crystal, symmetry, case, functional, remark, result
PtPdAl2, "P4/mmm, no. 123", -, DFT-PBE, -, "near-Fermi-level density of states (DOS, window half-width ≈ 0.4 eV) 0.341 states/eV per atom"
In7Bi, "P-6m2, no. 187", "lead dopant on an indium site (Pb_In) (site 3 of 3), 14.3% Pb", LAK, "doubtful: the k-mesh, or the interpolation on it, may be too coarse", "near-Fermi-level density of states (DOS, window half-width ≈ 0.4 eV) 0.475 states/eV per atom"
α-SnO, "P4/nmm, no. 129", "aluminum dopant on a tin site (Al_Sn), under -0.75% of biaxial strain in the (001) plane, 1 in 16", DFT-r2SCAN, -, "near-Fermi-level density of states (DOS, window half-width ≈ 0.4 eV) 0.086 states/eV per atom"
B2 TiRu, "Pm-3m, no. 221", "neutral titanium-on-ruthenium antisite (Ti_Ru), 32-atom cell", WC, -, "near-Fermi-level density of states (DOS, window half-width ≈ 0.4 eV) 0.484 states/eV per atom"
Ba3Sr, Fm-3m, -, DFT-r2SCAN, -, "near-Fermi-level density of states (DOS, window half-width ≈ 0.4 eV) 1.457 states/eV per atom; shear modulus (VRH average) 5.88 GPa; aggregate Young's modulus Y (VRH) 14.51 GPa; mixing enthalpy (reference states: Sr and Ba, both in space group Im-3m) 2.838 meV per atom; Poisson's ratio νH in the Hill approximation 0.233"
Pt2Ge, "P31m, no. 157", -, DFT-PBEsol, -, "near-Fermi-level density of states (DOS, window half-width ≈ 0.4 eV) 0.222 states/eV per atom"
Ti3Se4, "P6_3/m, no. 176", "phosphorus dopant on a selenium site (P_Se) (4-fold site), 1 in 16", DFT-r2SCAN, -, "near-Fermi-level density of states (DOS, window half-width ≈ 0.4 eV) 0.598 states/eV per atom"
hP12-WB2, -, "nitrogen dopant on a boron site (N_B) (site 3 of 3), 4.17% N", revTPSS, -, "near-Fermi-level density of states (DOS, window half-width ≈ 0.4 eV) 0.382 states/eV per atom"